Simulation summary

When the first intermediate for Sn-O bond breaking with aqueous HF2⁻ as the etching species (SnO2 represented by the Sn(OH)F2-OSn(OH)3 cluster) (3 further explicit waters, etchant at 1 mol/L, a path on which the metal first binds the new group; at this point: with the bond whole and a new group other than water on the metal) is calculated with ωB97M-V/SMD//B3LYP-D4, the Sn-O Wiberg bond order (bond to the leaving group) is 0.40, the intrinsic atomic orbital charge on the central Sn is 2.06 e and the intrinsic atomic orbital charge on the leaving O is -0.86 e.
When the intermediate for Sn-O bond breaking in aqueous H3PO4 etching of SnO (cluster model Sn(OH)-OSnOH) (3 further explicit waters, etchant at 1 mol/L, a path on which the metal first binds the new group; at this point: with the bond whole and a new group other than water on the metal) is calculated with ωB97M-V/SMD//B3LYP-D4, the Sn-O Wiberg bond order (bond to the leaving group) is 0.45, the intrinsic atomic orbital charge on the central Sn is 1.14 e and the intrinsic atomic orbital charge on the leaving O is -0.85 e.